Computed values

Formula	Space group	Case	Theory	Remark	Result
beta-NaFeO2-type LiInS2	-	sheared by +0.75% between the [100] and [010] axes	MACE-MPA-0 (machine-learned potential)	-	lowest optical phonon at the zone centre (negative if imaginary) 55.43 cm⁻¹
Ba2SrTi3O9	P3m1, #156	+2% strain applied along the [1-100] axis	MACE-MPA-0+D3(BJ) (machine-learned potential)	-	energy relative to the unstrained cell 2.563 meV/atom; uniaxial stress, positive in tension 2.884 GPa
Ti4S5Se3	P3m1, #156	P3m1 atomic arrangement with 10% mixed pairs	rev-vdW-DF2	doubtful: it includes the strain energy of another functional's geometry	energy relative to the P3m1 order with 25% unlike pairs -0.017 meV/atom
GeSiO4	Cm, #8	Cm atomic arrangement with 50% mixed pairs	GGA-PBE	-	volume 19.2 Å³ per atom
CuBiO3	R-3c	at 6 GPa	DFT-LDA	-	volume 12.3 Å³ per atom
NaPbI3	Pm-3m	-	GGA-PBE	-	calculated smallest direct gap 1.373 eV
W4S3Se5	Cm, #8	ε_biax = +1.5% in the (100) plane, all other strains zero	DFT-LDA	-	hole mass (harmonic mean over directions) 0.690 m_e
SiGe5N8	Pm	-1.5% uniaxial strain along [010], other dimensions held	GGA-PBEsol	doubtful	hole mass (harmonic mean over directions) 3.314 m_e; energy relative to the unstrained cell 3.877 meV/atom
Nd2NiO4	I4/mmm, #139	-	HSE	doubtful: the run may have ended in a false, metastable or unconverged electronic or spin state	calculated band gap 0.00 eV
HfZrO4	P4/mmm, #123	external pressure of 8 GPa	HSE06@PBE	-	calculated band gap 5.31 eV
CuZn5O6	Cm, #8	-	r²SCAN	-	volume 11.7 Å³ per atom
WVSeTe3	P3m1, #156	-	vdW-DF-cx	-	calculated band gap 0.00 eV